Computed values

RuCl4 on Ru(0001) with 7.9 preadsorbed CO per nm², 1.02 nm² of surface per periodic cell | r2SCAN+rVV10//rev-vdW-DF2 (remark: the same calculation in rev-vdW-DF2 missed its lab check on clean surfaces; it may split as it lands; may be bound too weakly, as this method favours another spin) | change in adsorption energy from the clean surface (positive if weaker) 2.11 eV
AlH(CH3) on Al/Ni-terminated NiAl(110) with preadsorbed acac (2.4 nm⁻²), 1.64 nm² cell, acac: acetylacetonate | rev-vdW-DF2 (remark: this method missed its lab check on clean surfaces; the clean surface's cell may differ in width) | change in adsorption energy from the clean surface (positive if weaker) -0.45 eV
N2H4 on Mo(110) with 1.7 preadsorbed C6H6 per nm², 1.75 nm² of surface per periodic cell | optB88-vdW//rev-vdW-DF2 (remark: the same calculation in rev-vdW-DF2 missed its lab check on clean surfaces; the clean surface's cell may differ in width) | change in adsorption energy from the clean surface (positive if weaker) 0.34 eV
Si2Cl6 on Ni/Si-terminated NiSi(111) with preadsorbed acac (1.9 nm⁻²), 1.54 nm² cell, acac: acetylacetonate | rev-vdW-DF2 (remark: this method missed its lab check on clean surfaces; the clean surface's cell may differ in width) | change in adsorption energy from the clean surface (positive if weaker) -0.09 eV
SiH2I adsorbed on Co/Si-terminated CoSi(100) precovered with 2.6 acac per nm², 1.56 nm² cell, acac: acetylacetonate | RPBE//rev-vdW-DF2 (remark: the same calculation in rev-vdW-DF2 missed its lab check on clean surfaces; the clean surface's cell may differ in width) | change in adsorption energy from the clean surface (positive if weaker) 0.91 eV
MoO2Br2 on Si-terminated Mo3Si(110) with 11.8 O atoms per nm² preadsorbed, 1.35 nm² of surface per periodic cell | r2SCAN+rVV10//rev-vdW-DF2 (remark: the same calculation in rev-vdW-DF2 missed its lab check on clean surfaces; the surface itself rearranges; the layer rearranges into a higher form than its reference, and a lower one may exist; it may split as it lands; the layer has a lower arrangement that the search missed) | change in adsorption energy from the clean surface (positive if weaker) 0.76 eV
SiH3CH3 adsorbed on Si-terminated IrSi(011) (axes b < a < c) precovered with 8.9 CH3 per nm², 1.57 nm² cell | optB88-vdW//rev-vdW-DF2 (remark: the same calculation in rev-vdW-DF2 missed its lab check on clean surfaces; the layer rearranges into a lower form than its reference; it may split as it lands) | change in adsorption energy from the clean surface (positive if weaker) 0.06 eV
CH3CH2O on rhodium(111) with a Me-amd precoverage of 2.5 per nm², 1.57 nm² cell, Me-amd: N,N'-dimethylacetamidinate | optB88-vdW//rev-vdW-DF2 (remark: the same calculation in rev-vdW-DF2 missed its lab check on clean surfaces; the clean surface's cell may differ in width) | change in adsorption energy from the clean surface (positive if weaker) -0.01 eV